Simulation summary

[PBE+D3(BJ)] ReWSe₄ [P6̄m2]: ρ = 9.737 g/cm^3, mean nearest-neighbour distance = 2.529 Å, lattice constant a = 3.260 Å, c-axis length = 12.71 Å, avg. NN distance at the Re site (6 neighbors) = 2.525 Å
[PBE] HfNbC2 [P4/mmm]: ρ = 10.35 g/cm^3, mean nearest-neighbour distance = 2.272 Å, lattice constant a = 3.230 Å, c-axis length = 4.545 Å, avg. NN distance at the Nb site (6 neighbors) = 2.280 Å
[PBEsol] ReO3-type tungsten trioxide, (110) plane strained biaxially by +1%: ρ = 6.887 g/cm^3, mean nearest-neighbour distance = 1.911 Å, shortest bond length from W to its first coordination sphere = 1.906 Å, maximum distance from W to its first-shell neighbors = 1.923 Å, strain perpendicular to the (110) plane = -0.772 % [experiment: unstrained WO3 (P21/c): density = 7.16 g/cm³]
[r2SCAN] ZrTiSe4 [R-3m]: ρ = 5.957 g/cm^3, mean nearest-neighbour distance = 2.627 Å, lattice constant a = 4.926 Å, c-axis length = 18.11 Å, average Se-site bond length (first coordination sphere) = 3.004 Å
[PBEsol] Hf₂SrBaS₆ [P6̄m2]: ρ = 5.427 g/cm^3, mean nearest-neighbour distance = 2.683 Å, lattice constant a = 6.712 Å, c-axis length = 6.072 Å, avg. NN distance at the Hf site (6 neighbors) = 2.515 Å
[PBEsol] GeHfCSn [P3m1]: ρ = 7.897 g/cm^3, mean nearest-neighbour distance = 2.351 Å, lattice constant a = 3.455 Å, c-axis length = 23.30 Å, average Hf-site bond length (first coordination sphere) = 2.114 Å
[PBEsol] Al₂KRbBr₈ [Cmmm]: ρ = 3.564 g/cm^3, mean nearest-neighbour distance = 2.696 Å, lattice constant a = 9.673 Å, cell parameter along the b axis = 9.674 Å, c-axis length = 8.142 Å, average Br-site bond length (first coordination sphere) = 2.500 Å
[PBE] SnFe₂SrO₆ [P4/mmm]: ρ = 6.040 g/cm^3, mean nearest-neighbour distance = 2.080 Å, lattice constant a = 3.844 Å, c-axis length = 7.702 Å, avg. NN distance at the Sr site (12 neighbors) = 2.734 Å
[PBEsol] GaInNSb [P3m1]: ρ = 6.652 g/cm^3, mean nearest-neighbour distance = 2.337 Å, lattice constant a = 3.369 Å, c-axis length = 16.26 Å, avg. NN distance at the N site (4 neighbors) = 2.073 Å
[r2SCAN] Pb₄IBr₇ [Cm]: ρ = 5.478 g/cm^3, mean nearest-neighbour distance = 3.052 Å, lattice constant a = 13.88 Å, cell parameter along the b axis = 9.113 Å, c-axis length = 9.930 Å, ∠(a, c) of the conventional cell = 133.0 °
[r2SCAN] LiAuSb [P-43m]: ρ = 8.127 g/cm^3, mean nearest-neighbour distance = 2.777 Å, lattice constant a = 6.433 Å
[PBEsol] In₂NSb [P3m1]: ρ = 6.467 g/cm^3, mean nearest-neighbour distance = 2.340 Å, lattice constant a = 3.878 Å, c-axis length = 7.203 Å, avg. NN distance at the Sb site (4 neighbors) = 2.810 Å
[PBE] Hf₂GeTiO₈ [P4̄2m]: ρ = 7.975 g/cm^3, mean nearest-neighbour distance = 1.898 Å, lattice constant a = 5.102 Å, c-axis length = 4.843 Å, avg. NN distance at the Ge site (8 neighbors) = 2.206 Å
[PBEsol] ZrSnS4 [Cmmm]: ρ = 4.116 g/cm^3, mean nearest-neighbour distance = 2.507 Å, lattice constant a = 8.507 Å, cell parameter along the b axis = 8.625 Å, c-axis length = 3.719 Å, avg. NN distance at the Zr site (6 neighbors) = 2.529 Å
[PBE] CdFeCs₂C₆N₆ [Fm3̄m], (001) plane strained biaxially by +1.2%: ρ = 3.054 g/cm^3, mean nearest-neighbour distance = 1.628 Å, shortest bond length from Cs to its first coordination sphere = 3.844 Å, maximum distance from Cs to its first-shell neighbors = 3.951 Å, strain perpendicular to the (001) plane = -0.869 %
[PBE] VTa₂N₃ [Pmn2₁]: ρ = 12.27 g/cm^3, mean nearest-neighbour distance = 2.161 Å, lattice constant a = 2.905 Å, cell parameter along the b axis = 8.459 Å, c-axis length = 5.009 Å, avg. NN distance at the Ta site (6 neighbors) = 2.198 Å
[PBE+D3(BJ)] NbW3S4Se4 [P3m1]: ρ = 8.004 g/cm^3, mean nearest-neighbour distance = 2.474 Å, lattice constant a = 3.252 Å, c-axis length = 24.67 Å, avg. NN distance at the W site (6 neighbors) = 2.494 Å
[PBE] NiPdSi [F4̄3m]: ρ = 7.312 g/cm^3, mean nearest-neighbour distance = 2.424 Å, lattice constant a = 5.599 Å, avg. NN distance at the Pd site (4 neighbors) = 2.424 Å
[LDA] PdNiSn2 [Pmn21]: ρ = 9.721 g/cm^3, mean nearest-neighbour distance = 2.557 Å, lattice constant a = 3.803 Å, cell parameter along the b axis = 5.914 Å, c-axis length = 6.114 Å, avg. NN distance at the Sn site (8 neighbors) = 2.774 Å
[PBE] rock salt sodium hydride: ρ = 1.415 g/cm^3, mean nearest-neighbour distance = 2.415 Å, lattice constant a = 4.830 Å, avg. NN distance at the Na site (6 neighbors) = 2.415 Å [experiment: density = 1.39 g/cm³ (cubic), a = 4.88 Å (rock salt, X-ray diffraction)]
[PBE] WTiO₅ [Pmn2₁]: ρ = 5.459 g/cm^3, mean nearest-neighbour distance = 1.817 Å, lattice constant a = 3.813 Å, cell parameter along the b axis = 3.918 Å, c-axis length = 12.69 Å, avg. NN distance at the Ti site (5 neighbors) = 1.982 Å
[PBE] WSe₃ (tungsten triselenide) [Pm3̄m]: ρ = 5.787 g/cm^3, mean nearest-neighbour distance = 2.471 Å, lattice constant a = 4.942 Å, avg. NN distance at the Se site (2 neighbors) = 2.471 Å
[PBEsol] AlGa₃Hf₄ [Pmmm]: ρ = 11.04 g/cm^3, mean nearest-neighbour distance = 2.904 Å, lattice constant a = 2.984 Å, cell parameter along the b axis = 5.958 Å, c-axis length = 8.034 Å, avg. NN distance at the Hf site (12 neighbors) = 2.935 Å
[r2SCAN] WMoP₃Bi [Cm]: ρ = 9.445 g/cm^3, mean nearest-neighbour distance = 2.407 Å, lattice constant a = 11.89 Å, cell parameter along the b axis = 3.249 Å, c-axis length = 5.299 Å, ∠(a, c) of the conventional cell = 92.81 °